crystal	system	functional	remark	log10 of an upper bound on the rate constant in cm³ molecule⁻¹ s⁻¹ (100 °C, high-pressure limit)	log10 of an upper bound on the rate constant in cm³ molecule⁻¹ s⁻¹ (200 °C, high-pressure limit)	log10 of an upper bound on the rate constant in cm³ molecule⁻¹ s⁻¹ (300 °C, high-pressure limit)	log10 of an upper bound on the rate constant in cm³ molecule⁻¹ s⁻¹ (400 °C, high-pressure limit)
ligand redistribution MoHCl3(g) + BH3(g) → MoH2Cl2(g) + BH2Cl(g)	-	collision-limit rate theory on PW6B95-D3(BJ)//ωB97X-D3(BJ)	not checked against measurements; no saddle was found, and the real rate may be far lower	-14.4	-13.0	-12.1	-11.5
gas-phase conversion of Sc(CH3O)Cl2 to Sc(CH3O)2Cl via protonolysis by CH3OH with release of HCl	-	collision-limit rate theory on PBE0-D3(BJ)//ωB97X-D3(BJ)	the same calculation in ωB97M-V missed its lab check on rates; no saddle was found, and the real rate may be far lower; the pair may be trapped as a complex	-14.4	-13.5	-12.9	-12.4
gas-phase ligand exchange Cu(iPr-amd) + Al(N(CH3)2)3 → Cu(N(CH3)2) + Al(N(CH3)2)2(iPr-amd)	iPr-amd: N,N'-diisopropylacetamidinate	collision theory for hard spheres 5 Å across	not checked against measurements; no saddle was found, and the real rate may be far lower; one step's saddle wasn't found in DFT; the pair may be trapped as a complex	-9.6	-9.6	-9.5	-9.5
the gas-phase insertion ScBr3 + SiF2 → Sc(SiBrF2)Br2	-	collision-limit rate theory on PW6B95-D3(BJ)//ωB97X-D3(BJ)	the same calculation in ωB97M-V missed its lab check on rates; no saddle was found, and the real rate may be far lower; a species has a lower isomer; one step's saddle wasn't found in DFT; may be far slower at low pressure; the bond is only partly broken in the product	-9.5	-9.5	-9.4	-9.4